Simulation summary

PET-OMat-S (machine-learned potential) predicts that MgZnSn$_{2}$As$_{4}$ [I$\bar{4}$] has an elastic modulus C$_{44}$ of 32.80 GPa, a VRH Poisson's ratio of 0.291, a polycrystalline longitudinal sound velocity of 4.148 km/s, a v$_{t}$ (polycrystal) of 2.253 km/s and an elastic-constant Debye temperature T$_{D}$ of 248.1 K.
GGA-PBEsol predicts that vanadium monophosphide (VP) [P$\bar{6}$m2] has an elastic modulus C$_{44}$ of 206.8 GPa, a highest Γ-point phonon frequency of the simulation cell of 416.8 cm⁻¹, a VRH Poisson's ratio of 0.241, a polycrystalline longitudinal sound velocity of 8.084 km/s, a v$_{t}$ (polycrystal) of 4.721 km/s and an elastic-constant Debye temperature T$_{D}$ of 664.6 K.
MACE-MPA-0 (machine-learned potential) predicts that CaAl$_{2}$B$_{2}$O$_{7}$ [R32] has an elastic modulus C$_{44}$ of 17.21 GPa, a VRH Poisson's ratio of 0.338, a polycrystalline longitudinal sound velocity of 7.937 km/s, a v$_{t}$ (polycrystal) of 3.930 km/s and an elastic-constant Debye temperature T$_{D}$ of 551.9 K.
SevenNet-l3i5+D3(BJ) (machine-learned potential) predicts that aluminium tetraoxycarbide (Al$_{4}$CO$_{4}$) [I$\bar{4}$] has an elastic modulus C$_{44}$ of 85.81 GPa, a VRH Poisson's ratio of 0.303, a polycrystalline longitudinal sound velocity of 8.321 km/s, a v$_{t}$ (polycrystal) of 4.423 km/s and an elastic-constant Debye temperature T$_{D}$ of 646.0 K.
PET-MAD-S 1.6 (machine-learned potential) gives SrRhZn [P4/nmm] an elastic modulus C$_{44}$ of 33.96 GPa, a VRH Poisson's ratio of 0.281, a polycrystalline longitudinal sound velocity of 3.465 km/s, a v$_{t}$ (polycrystal) of 1.913 km/s and an elastic-constant Debye temperature T$_{D}$ of 225.0 K.
PET-OMat-S (machine-learned potential) gives SrZn$_{3}$ [R$\bar{3}$m] an elastic modulus C$_{44}$ of 11.93 GPa, a VRH Poisson's ratio of 0.264, a polycrystalline longitudinal sound velocity of 3.649 km/s, a v$_{t}$ (polycrystal) of 2.067 km/s and an elastic-constant Debye temperature T$_{D}$ of 239.2 K.
GGA-PBEsol gives MgScCu$_{2}$ [Fm$\bar{3}$m] an elastic modulus C$_{44}$ of 56.61 GPa, a VRH Poisson's ratio of 0.300, a polycrystalline longitudinal sound velocity of 5.255 km/s, a v$_{t}$ (polycrystal) of 2.809 km/s and an elastic-constant Debye temperature T$_{D}$ of 373.2 K.
PET-MAD-S 1.6 (machine-learned potential) predicts that ZnAl$_{2}$HfN$_{4}$ [I$\bar{4}$2m] has an elastic modulus C$_{44}$ of 115.2 GPa, a VRH Poisson's ratio of 0.295, a polycrystalline longitudinal sound velocity of 6.844 km/s, a v$_{t}$ (polycrystal) of 3.690 km/s and an elastic-constant Debye temperature T$_{D}$ of 538.5 K.
MACE-MPA-0 (machine-learned potential) predicts that Cu$_{2}$Si [P$\bar{6}$2m] has an elastic modulus C$_{44}$ of 21.32 GPa, a VRH Poisson's ratio of 0.380, a polycrystalline longitudinal sound velocity of 4.869 km/s, a v$_{t}$ (polycrystal) of 2.142 km/s and an elastic-constant Debye temperature T$_{D}$ of 311.7 K.
SevenNet-l3i5 (machine-learned potential) gives CdZnAl4O8 [R3m] an elastic modulus C$_{44}$ of 52.60 GPa, a highest Γ-point phonon frequency of the simulation cell of 820.1 cm⁻¹, a VRH Poisson's ratio of 0.339, a polycrystalline longitudinal sound velocity of 7.528 km/s, a v$_{t}$ (polycrystal) of 3.716 km/s and an elastic-constant Debye temperature T$_{D}$ of 568.2 K.
r²SCAN gives TiAuIn [F$\bar{4}$3m] an elastic modulus C$_{44}$ of 57.09 GPa, a VRH Poisson's ratio of 0.327, a polycrystalline longitudinal sound velocity of 4.337 km/s, a v$_{t}$ (polycrystal) of 2.199 km/s and an elastic-constant Debye temperature T$_{D}$ of 266.9 K.
HSE gives Fr2TlScCl6 [Fm-3m] an elastic modulus C$_{44}$ of 3.63 GPa and a VRH Poisson's ratio of 0.333.
MACE-MPA-0 (machine-learned potential) gives Sr2MnO2F2 [I4/mmm] (remark: not the ground state; doubtful: it relaxed to a cell whose proportions differ from the given one's by over 8%) an elastic modulus C$_{44}$ of 28.84 GPa, a VRH Poisson's ratio of 0.270, a polycrystalline longitudinal sound velocity of 5.156 km/s, a v$_{t}$ (polycrystal) of 2.893 km/s and an elastic-constant Debye temperature T$_{D}$ of 383.4 K.
PET-OMat-S (machine-learned potential) predicts that CsKSe [P4$_{2}$/mmc] has an elastic modulus C$_{44}$ of 1.86 GPa, a VRH Poisson's ratio of 0.371, a polycrystalline longitudinal sound velocity of 2.515 km/s, a v$_{t}$ (polycrystal) of 1.140 km/s and an elastic-constant Debye temperature T$_{D}$ of 106.8 K.
GGA-PBEsol gives ScCuZnAl [F-43m] an elastic modulus C$_{44}$ of 76.51 GPa, a Drude plasma energy ħω_p averaged over directions of 5.763 eV, a ⟨ρλ⟩ (orientational average) of 11.93 10⁻¹⁶ Ω m², a VRH Poisson's ratio of 0.290, a polycrystalline longitudinal sound velocity of 5.643 km/s and a v$_{t}$ (polycrystal) of 3.070 km/s.
PET-OMAD-S (machine-learned potential) predicts that Sr$_{2}$BiI [R$\bar{3}$m] has an elastic modulus C$_{44}$ of 13.39 GPa, a VRH Poisson's ratio of 0.253, a polycrystalline longitudinal sound velocity of 2.642 km/s, a v$_{t}$ (polycrystal) of 1.520 km/s and an elastic-constant Debye temperature T$_{D}$ of 147.8 K.
MACE-MPA-0 (machine-learned potential) predicts that RbCaSbI$_{6}$ [P312] has an elastic modulus C$_{44}$ of 3.30 GPa, a VRH Poisson's ratio of 0.312, a polycrystalline longitudinal sound velocity of 1.902 km/s, a v$_{t}$ (polycrystal) of 0.994 km/s and an elastic-constant Debye temperature T$_{D}$ of 89.18 K.
EAM (force field) predicts that Pt$_{3}$Au$_{2}$Cu [P$\bar{3}$m1] has an elastic modulus C$_{44}$ of 33.72 GPa, a VRH Poisson's ratio of 0.408, a polycrystalline longitudinal sound velocity of 3.667 km/s, a v$_{t}$ (polycrystal) of 1.445 km/s and an elastic-constant Debye temperature T$_{D}$ of 197.6 K.
PET-MAD-S 1.6 (machine-learned potential) predicts that RaInO$_{6}$I [P312] has an elastic modulus C$_{44}$ of 41.24 GPa, a VRH Poisson's ratio of 0.293, a polycrystalline longitudinal sound velocity of 4.623 km/s, a v$_{t}$ (polycrystal) of 2.501 km/s and an elastic-constant Debye temperature T$_{D}$ of 325.4 K.
HSEsol predicts that CaYSn2 [P4/mmm] has an elastic modulus C$_{44}$ of 28.68 GPa, a VRH Poisson's ratio of 0.287, a polycrystalline longitudinal sound velocity of 4.013 km/s, a v$_{t}$ (polycrystal) of 2.193 km/s and an elastic-constant Debye temperature T$_{D}$ of 244.4 K.
PET-OMat-S (machine-learned potential) gives In3Ge [I4/mmm] (remark: doubtful: it relaxed to a cell whose proportions differ from the given one's by over 8%) an elastic modulus C$_{44}$ of 22.29 GPa, a VRH Poisson's ratio of 0.362, a polycrystalline longitudinal sound velocity of 3.108 km/s, a v$_{t}$ (polycrystal) of 1.444 km/s and an elastic-constant Debye temperature T$_{D}$ of 164.4 K.
HSE gives LaSb$_{2}$O$_{4}$I [P4/mmm] an elastic modulus C$_{44}$ of -60.13 GPa.
MACE-MPA-0 (machine-learned potential) predicts that AgLaCuGa2 [I-4m2] has an elastic modulus C$_{44}$ of 30.06 GPa, a VRH Poisson's ratio of 0.342, a polycrystalline longitudinal sound velocity of 3.745 km/s, a v$_{t}$ (polycrystal) of 1.833 km/s and an elastic-constant Debye temperature T$_{D}$ of 224.6 K.
PET-MAD-S 1.6 (machine-learned potential) predicts that Pb$_{5}$C$_{4}$Ge [I$\bar{4}$] has an elastic modulus C$_{44}$ of 55.91 GPa, a VRH Poisson's ratio of 0.257, a polycrystalline longitudinal sound velocity of 3.728 km/s, a v$_{t}$ (polycrystal) of 2.133 km/s and an elastic-constant Debye temperature T$_{D}$ of 255.3 K.
PET-MAD-S 1.6 (machine-learned potential) predicts that MgZn$_{5}$S$_{5}$Se [P3m1] has an elastic modulus C$_{44}$ of 25.35 GPa, a VRH Poisson's ratio of 0.310, a polycrystalline longitudinal sound velocity of 5.255 km/s, a v$_{t}$ (polycrystal) of 2.760 km/s and an elastic-constant Debye temperature T$_{D}$ of 335.2 K.
GGA-PBEsol predicts that Cs$_{2}$SCl$_{6}$ [Fm$\bar{3}$m] has an elastic modulus C$_{44}$ of 7.69 GPa, a VRH Poisson's ratio of 0.266, a polycrystalline longitudinal sound velocity of 2.527 km/s, a v$_{t}$ (polycrystal) of 1.428 km/s and an elastic-constant Debye temperature T$_{D}$ of 153.7 K.
CAM-B3LYP predicts that K$_{3}$In$_{2}$Br$_{5}$ [I4/mmm] has an elastic modulus C$_{44}$ of 4.66 GPa, a VRH Poisson's ratio of 0.296, a polycrystalline longitudinal sound velocity of 2.745 km/s, a v$_{t}$ (polycrystal) of 1.477 km/s and an elastic-constant Debye temperature T$_{D}$ of 146.1 K.
PET-OMAD-S (machine-learned potential) predicts that CdP2 [I4122] has an elastic modulus C$_{44}$ of 41.53 GPa and a VRH Poisson's ratio of 0.277.
MACE-MPA-0 (machine-learned potential) gives RePt3 [I4/mmm] an elastic modulus C$_{44}$ of 170.0 GPa, a VRH Poisson's ratio of 0.320, a polycrystalline longitudinal sound velocity of 4.870 km/s, a v$_{t}$ (polycrystal) of 2.504 km/s and an elastic-constant Debye temperature T$_{D}$ of 337.3 K.
DFT-LDA predicts that ScPdCuSn [F$\bar{4}$3m] has an elastic modulus C$_{44}$ of 76.31 GPa and a VRH Poisson's ratio of 0.381.
PET-OMat-S (machine-learned potential) predicts that hexagonal InTi4SiC2 [P-6m2] has an elastic modulus C$_{44}$ of 95.88 GPa, a VRH Poisson's ratio of 0.216, a polycrystalline longitudinal sound velocity of 7.162 km/s, a v$_{t}$ (polycrystal) of 4.308 km/s and an elastic-constant Debye temperature T$_{D}$ of 587.4 K.
MACE-MPA-0 (machine-learned potential) gives NbW$_{2}$Mo$_{2}$C$_{5}$ [P3m1] an elastic modulus C$_{44}$ of 132.4 GPa, a VRH Poisson's ratio of 0.318, a polycrystalline longitudinal sound velocity of 7.476 km/s, a v$_{t}$ (polycrystal) of 3.860 km/s and an elastic-constant Debye temperature T$_{D}$ of 586.9 K.